First-principles data

A (100) slab of Ta2Al3 (Fdd2) (film 6.8 angstroms in thickness) was studied in HSE06, where its work function φ equals 4.2 eV.
Within PBEsol, the (110) surface of RuIr4 (I4/m) (4.3 Å film) is found to have a work function φ of 5.1 eV.
Within PBEsol, a (110) slab of Hf6N5 (C2/m) (film 4.6 angstroms in thickness) is found to have a work function φ of 3.7 eV.
A (110) slab of Pd4In3Al (P4/mmm) (film 8.9 angstroms in thickness) was studied in r2SCAN, where its work function φ equals 4.6 eV.
The (100) surface of BaCaCuO3 (C2/m) (12.4 Å film) was studied in r2SCAN+D3(BJ)-ATM (remark: doubtful), where its work function φ equals 1.9 eV.
A (10-10) slab of HgBi2 (P-3m1) (film 15.6 angstroms in thickness) was studied in r2SCAN, where its work function φ equals 4.2 eV.
A (100) slab of TlNiO3 (Pnma) (film 10.6 angstroms in thickness) was studied in r2SCAN, where its work function φ equals 6.1 eV.
A (101) slab of V5MoMn4 (P4/mmm) (film 8.5 angstroms in thickness) was studied in PBEsol, where its work function φ equals 4.1 eV.
A (010) slab of Y2IrNi (P21/m) (film 6.1 angstroms in thickness) was studied in HSE06, where its work function φ equals 3.4 eV.
Within r2SCAN, the (0001) surface of TaSn2 (P6222) (7.4 Å film) is found to have a work function φ of 4.3 eV.
A (10-10) slab of La3RhAl3Sn2 (P-62m) (film 12.9 angstroms in thickness) was studied in PBEsol, where its work function φ equals 3.1 eV.
The (100) surface of PtPb2 (I4/mcm) (13.9 Å film) was studied in r2SCAN, where its work function φ equals 3.7 eV.
A (110) slab of V8Mo3 (C2/m) (film 7.9 angstroms in thickness) was studied in PBEsol, where its work function φ equals 4.1 eV.
A (101) slab of Nb5W4Al (P4/mmm) (film 12.7 angstroms in thickness) was studied in HSE06, where its work function φ equals 3.8 eV.
Within r2SCAN, a (10-10) slab of RuIr (P-3m1) (film 4.7 angstroms in thickness) is found to have a work function φ of 5.2 eV.
Within HISS, a (110) slab of Hf4ZrC2N3 (I4mm) (film 4.6 angstroms in thickness) (remark: doubtful) is found to have a work function φ of 2.9 eV.
Within MVS, a (110) slab of triclinic RhBi2 (film 9.7 angstroms in thickness) is found to have a work function φ of 4.2 eV.
The (110) surface of Zr3RhN (Cmcm) (12.5 Å film) was studied in PBEsol, where its work function φ equals 3.3 eV.
A (100) slab of Cu2NiAsS4 (I-42m) (film 13.0 angstroms in thickness) was studied in HSE06, where its work function φ equals 5.4 eV.
The (100) surface of TiV5 (Cmmm) (6.5 Å film) was studied in optB88-vdW, where its work function φ equals 4.4 eV.
Within MS-PBEl, a (110) slab of Ta8Ag (I4/mmm) (film 13.6 angstroms in thickness) is found to have a work function φ of 4.7 eV.
Within MS1, a (010) slab of ScAsTe (Pnma) (film 3.9 angstroms in thickness) is found to have a work function φ of 4.7 eV.
Within PBEsol, a (100) slab of YMnFeGe2 (I-4m2) (film 5.8 angstroms in thickness) is found to have a work function φ of 4.1 eV.
Within LDA, the (010) surface of RuPtO4 (P21/c) (6.7 Å film) is found to have a work function φ of 6.4 eV.
Within optB88-vdW, a (001) slab of BaPt4In6 (I-42m) (film 14.9 angstroms in thickness) is found to have a work function φ of 3.8 eV.
A (110) film of YPtPdIn (about 12 Å thick) was studied in HISS, where its work function φ equals 3.6 eV.
An isolated sheet of InSb2Te4 was studied in sX-LDA, where its work function φ equals 4.9 eV.
Within LDA, a (11-20) slab of Ni2CuAl4 (R-3m) (film 10.1 angstroms in thickness) is found to have a work function φ of 4.7 eV.
The (10-10) surface of ZrTa2 (P63/mmc) (4.8 Å film) was studied in MVS, where its work function φ equals 4.0 eV.
An isolated sheet of SnSiTe3 (P-31m) (2 layers thick) was studied in HSE06, where its work function φ equals 5.0 eV.
A (100) slab of KAgInCl6 (C2) (film 6.9 angstroms in thickness) was studied in r2SCAN, where its work function φ equals 7.0 eV.
Within r2SCAN+SOC, a (10-10) slab of Zr3Ti3Ge2Si (P-62m) (film 18.2 angstroms in thickness) is found to have a work function φ of 3.5 eV.